CoNi3Si4 [Pm, #6]
functional: DFT-PBE
a: 5.222 Å
unit cell dimension b: 3.235 Å
cell length c: 5.729 Å
mass density: 5.960 g cm⁻³
average nearest-neighbour interatomic distance: 2.280 Å
β (conventional cell): 90.14 degrees

zinc blende aluminum monophosphide
functional: SCAN
calculated lowest direct band-gap energy E_dir: 3.921 eV
experiment: smallest direct gap = 3.6 eV (298 K)

BrGeI, nanosheet, +1.5% equibiaxial in-plane strain
functional: DFT-PBEsol
remark: doubtful
valence band maximum below the vacuum level: 6.40 eV

In4Sb3Bi [Pmm2]
functional: DFT-PBEsol
atomic volume: 35.5 Å³ per atom

BrCu2N2Nb [P-6m2, #187]
functional: DFT-PBEsol
D(E) averaged from about 0.2 eV below to about 0.2 eV above EF: 0.745 states/eV per atom

2H-CuScO2 [P63/mmc], -3% biaxial strain in the (0001) plane, other dimensions held
functional: GLLB-SC
electron effective mass m*: 0.75 mₑ

ordered Sn0.5Ge0.5Se2 [P2/m, #10], uniaxial [001] strain of +1%
functional: PBE+D3(BJ)
a: 5.898 Å
unit cell dimension b: 3.713 Å
cell length c: 6.530 Å
mass density: 5.890 g cm⁻³
average nearest-neighbour interatomic distance: 2.624 Å
shortest Ge–neighbor distance in the first coordination shell: 2.602 Å

Ge3Si2Sn [P3m1, #156], +1% [0001] uniaxial strain, lateral dimensions fixed
functional: DFT-r2SCAN
strain energy Es: 1.171 meV/atom
uniaxial normal stress (compression negative): 1.576 GPa

Hf2KO6Sc [Pmm2, #25]
functional: MACE-MPA-0 (machine-learned potential)
formation energy from the elements: -3.27 eV per atom

hcp elemental cadmium [P6_3/mmc, #194]
functional: DFT-r2SCAN
D(E) averaged from about 0.2 eV below to about 0.2 eV above EF: 0.215 states/eV per atom
average Fermi velocity: 13.80 10⁵ m/s

SSe3SnZr [P3m1, #156], -1.2% equibiaxial strain in (0001)
functional: r2SCAN+rVV10
electron effective mass m*: 0.43 mₑ

CSi2 [Imm2, #44]
functional: DFT-r2SCAN
calculated energy band gap: 0.00 eV

Ag2TaNbO6 [R3], +1.2% biaxial strain in the (0001) plane
functional: DFT-PBE
harmonic mean of the directional hole effective masses: 2.225 mₑ

Cu3Ni [R-3m, #166], +2% equibiaxial strain in (0001)
functional: revTPSS
calculated energy band gap: 0.00 eV
experiment: unstrained Cu0.75Ni0.25 (alloy, Fm-3m): band gap = 0 eV (metallic, no gap)

SnGe2Si3N8 [Pm]
functional: DFT-r2SCAN
wavenumber of the lowest-lying optical phonon at the Brillouin zone centre (negative if imaginary): 87.02 1/cm
mean high-frequency relative permittivity: 4.545
polarization-averaged long-wavelength refractive index: 2.132

AgInOS [P3m1, #156], at a pressure of 2 GPa
functional: DFT-PBE
D(E) averaged from about 0.2 eV below to about 0.2 eV above EF: 0.419 states/eV per atom
average Fermi velocity: 2.736 10⁵ m/s